Calculated properties

Task: estimate the MS-PBEl result for Co3NiSe4S4 [C2/m].
Answer: electronic density of states near the Fermi level (within about 0.4 eV) 0.479 states/eV per atom

Task: estimate the PBEsol result for a sheet of aluminium monoselenide.
Answer: ionization potential 5.9 eV